Computed values

cubic hafnium mononitride (HfN) (space group Fm-3m, #225), random distribution of nitrogen vacancies, 2.9 per 100 lattice sites, or 6% of the N sites | r2SCAN on PBEsol geometries | rough share of the projected density of states at the Fermi level (on Hf): 84 % | rough share of the projected density of states at the Fermi level (on N): 16 %
amorphous InGaZnO4, O atom (bonded to 3 In; 2.75 Å from the defect) at an O vacancy holding one H (charge +1; as H on metal; the missing O was bonded to 1 In and 3 Ga; nearest metals Ga at 2.0 Å, Ga at 2.3 Å, Ga at 2.4 Å, In at 2.5 Å and Ga at 3.7 Å) | LAK on r2SCAN geometries (remark: such values missed their lab check; a learned potential made the glass) | quadrupole coupling C_Q of ¹⁷O: 4.02 MHz
a-Ta2O5 with an OH site density of 4.7 sites/nm², reaction O-H* + Ru(tmm)(CO)3 → O-Ru(CO)3(tmm·H)* (Ru(tmm)(CO)3 = tricarbonyl(trimethylenemethane)ruthenium) at a full inhibitor layer of aniline (bound by aniline + OH* → C6H6N* + H2O; 3.9 per nm²), less one molecule per cell,, 1.27 nm² cell, gas at 10 Pa | transition-state theory on ωB97M-V//r2SCAN+rVV10 (remark: not checked against measurements; one patch of a glass that a learned potential made; the slab has a lower form; with estimated vibrations) | Arrhenius activation energy of the reaction from the adsorbed state (250 °C): 1.20 eV | log10 of the rate constant of the reaction from the adsorbed state in s⁻¹ (250 °C): 0.6 | log10 of the reverse rate constant in s⁻¹ (250 °C): 0.5 | log10 of the forward rate per site in s⁻¹, ignoring the reverse reaction (250 °C): -6.9
silicon (Si), N substitutional paired with interstitial O, charge 0, spin 1/2, about C1 symmetry, nucleus: Si with 4 Si at 2.35 to 2.36 Å, 5.84 Å from the atom with the most spin | DD-PBE0 on HSE06 geometries | net spin on the atom (in its Voronoi cell): 0.019 electrons
4H-SiC(000-1) with all other sites capped by H, reaction SiH4(g) → SiH3* + H* (dissociative adsorption) at two neighbouring top atoms (bare C and bare C), 0.98 nm² cell | RPBE//r2SCAN+rVV10 (remark: r2SCAN+rVV10 missed its lab check on barriers; a spin crossing wasn't calculated; its electronic state is in doubt) | activation barrier (from the adsorbed state): 0.32 eV | transition-state energy (relative to the separated reactants): 0.46 eV | reverse barrier: 4.11 eV | overall barrier (largest rise from any state to a later one): 0.46 eV
the gas-phase dissociative electron attachment e⁻ + furan → C4H3O (SMILES [c]1ccoc1) + H⁻ | B2GP-PLYP-D3(BJ)//ωB97X-D3(BJ) (remark: not checked against measurements) | thermochemical threshold energy at 0 K: 4.58 eV
alpha-quartz silicon dioxide, interstitial Au, in the lowest form on its migration path | r2SCAN (remark: a rival form or path lies close; not checked against measurements) | lowest principal value of the elastic dipole (positive if it expands the crystal) (charge +1, Fermi level at the valence band top): 3.0 eV | middle principal value of the elastic dipole (positive if it expands the crystal) (charge +1, Fermi level at the valence band top): 3.7 eV | highest principal value of the elastic dipole (positive if it expands the crystal) (charge +1, Fermi level at the valence band top): 7.2 eV
loss of F⁻ from gaseous SnF4(C2H4)⁻ to give SnF3(C2H4) | ωB97M-V//ωB97X-D3(BJ) (remark: not checked against measurements) | dissociation energy at 0 K: 3.40 eV
a-Al2O3 with an OH site density of 7.2 sites/nm², tricarbonyl(cycloheptatriene)molybdenum adsorbed on a full inhibitor layer of butylphosphonic acid (bound by BuPO3H2 + OH* → PC4H10O3* + H2O; 5.4 per nm²), less one molecule per cell,, 1.11 nm² cell | transition-state theory on ωB97M-V//r2SCAN+rVV10 (remark: not checked against measurements; one patch of a glass that a learned potential made; the reference layer relaxed to a lower form; the slab has a lower form; with estimated vibrations) | Arrhenius activation energy of molecular desorption (250 °C): 0.76 eV | log10 of the rate constant of molecular desorption in s⁻¹ (150 °C): 8.9 | log10 of the rate constant of molecular desorption in s⁻¹ (250 °C): 10.7 | log10 of the rate constant of molecular desorption in s⁻¹ (350 °C): 11.8
CH3CH(CH3)CH2C(CH3)CH3(ads) on Ru(10-15) | RPBE//rev-vdW-DF2 (remark: the same calculation in rev-vdW-DF2 missed its lab check) | formation energy (against CH4(g) and H2(g)): 5.82 eV
NEt3 adsorbed on hydroxylated anatase TiO2(001), with 4.7 terminal OH per nm², coverage 0.78 per nm², intact | r2SCAN+rVV10 (remark: the real surface's reconstruction is left out; at best metastable, as a reacted form is lower in r2SCAN+rVV10) | net Bader charge on the adsorbate: 0.13 e | vacuum level shift on adsorption: -0.64 eV
LuB2C (space group Pbam), r2SCAN structure, axes c < a < b | HSE06 | mean Fermi velocity: 7.39 ×10⁵ m/s